According to PBEsol+D3(BJ), Br2HgO2SnSr (Cm) has an electron band mass of 0.75 mₑ.